Calculated properties

RPBE at r2SCAN's lattice gives a substitutional C impurity at the Si site neighboring a substitutional C impurity at the Si site in low quartz (silicon dioxide) (charge +1, C1 symmetry, local vibrational mode: the highest of 5, mainly a stretch of O-C) (remark: its lab check passed, but had no case like this) a harmonic wavenumber of 1726 cm-1.

GGA-PBEsol gives the band of the antisymmetric deformation of GeH3 bonded to Ge (2 modes per cell) at the reacting site before the step GeH3* → GeH* + H2(g) (at two bonded surface atoms (Ge-GeH3 and Ge-H)) on otherwise H-covered Si(110) (1.3 nm² cell) a harmonic wavenumber (intensity-weighted mean) of 836 cm-1.

r2SCAN+rVV10 predicts that a loss peak (mostly the Ge-H stretch of GeH bonded to three Ge) in the infrared difference spectrum (after less before, reacting groups only, field normal to the surface, 20 cm-1 line width) of the step GeH3(g) + H* → GeH4(g) (at a surface Ge atom) on Ge(111) with an adlayer of H (1.2 nm² cell) (remark: the product may have lower forms) has a harmonic wavenumber of 2044 cm-1.

HSE06 at r2SCAN's lattice gives Ti on Si's site next to interstitial H in beta-Si3N4 (P63/m) (charge -2, Cs symmetry, local vibrational mode: the highest of 7) a harmonic wavenumber (84-site cell, one k-point) of 1747 cm-1.

RPBE at r2SCAN's lattice gives a substitutional F impurity at the O site neighboring H at an interstitial site in ferroelectric orthorhombic hafnium dioxide (charge 0, at a 3-fold site of O, C1 symmetry, local vibrational mode: the 2nd highest of 3) a harmonic wavenumber of 1233 cm-1.

rev-vdW-DF2 gives the band of the Ga-O stretch of OH bonded to Ga (mixed with the antisymmetric Ga-N stretch of NH bonded to three Ga; skeletal bend at NH bonded to three Ga; 6 modes per cell) on GaN(10-10), with one OH on each top Ga and one H on each top N (1.0 nm² cell) a harmonic wavenumber (intensity-weighted mean) of 616 cm-1.

HSE06 at r2SCAN's lattice gives a substitutional C impurity at the O site neighboring a substitutional C impurity at the O site in baddeleyite (zirconium oxide) (charge +4, at a 3-fold site of O, C1 symmetry, local vibrational mode: the highest of 3, shared by the defect's C and C) (remark: its lab check passed, but had no case like this) a harmonic wavenumber of 1578 cm-1.

ωB97X-D3(BJ) predicts that gaseous MoBr2⁻ (sextet, anion of: molybdenum dibromide) has a harmonic wavenumber (mode 1 of 4 in ascending order) of 51 cm-1, a harmonic wavenumber (mode 2 of 4 in ascending order) of 52 cm-1, a harmonic wavenumber (mode 3 of 4 in ascending order) of 173 cm-1 and a harmonic wavenumber (mode 4 of 4 in ascending order) of 254 cm-1.

HSE06 at r2SCAN's lattice gives H at an interstitial site neighboring H at an interstitial site in theta-aluminium oxide (C2/m) (charge 0, Cs symmetry, local vibrational mode: the highest of 5, mainly a stretch of H-H) a harmonic wavenumber of 4428 cm-1.

RPBE at r2SCAN's lattice gives Li on Ga's site next to interstitial H in beta-Ga2O3 (C2/m) (charge -1, at a 4-fold site of Ga, Cs symmetry, local vibrational mode: the 2nd highest of 2, a bend or wag of H across its bond to O) (remark: may lie within the host's longitudinal optical band) a harmonic wavenumber of 829 cm-1.

HSE06 at r2SCAN's lattice predicts that Sn on Ge's site next to interstitial H in zinc-blende SiGe (F-43m) (an ordered alloy, charge -1, C3v symmetry, local vibrational mode: the 2nd highest of 4, a bend or wag of H across its bond to Si, 2-fold degenerate) (remark: the cell may be too small) has a harmonic wavenumber (64-site cell, one k-point) of 840 cm-1.

GGA-PBEsol predicts that the band of the bend of NH bonded to three Al (12 modes per cell) on AlN(10-10), with one F on each top Al and one H on each top N (0.9 nm² cell) has a harmonic wavenumber (intensity-weighted mean) of 906 cm-1.